Calculated properties

r2SCAN meta-GGA run on monoclinic BaSrIn2O5 in Cc, +1.5% uniaxial strain along [100], other dimensions held (remark: doubtful) finished: orientationally averaged effective hole mass (harmonic average) = 0.721 m_0